Computed values

PtS (space group P42/m), (121) surface by r²SCAN => E_surf 1.1 J/m²